Computed values

- TcAgH2Cl8 (space group P-1, triclinic): hybrid DFT (HSE06) computed bandgap 1.03 eV
- Ca2Ir2In3Ge (space group Cm): DFT (r2SCAN) first-neighbor distance r(Ir–Ge) 2.54 Å, first-neighbor distance r(Ir–In) 2.70 Å, first-neighbor distance r(Ca–Ir) 2.90 Å
- PtTa2Te6 (space group C2/m, monoclinic): r2SCAN+rVV10 mean imaginary dielectric constant ε₂ due to interband transitions at wavelengths of 800 to 2500 nm 17
- Al5InCa5 (space group P-6m2, hexagonal): DFT (r2SCAN) mean imaginary dielectric constant ε₂ due to interband transitions at wavelengths of 800 to 2500 nm 37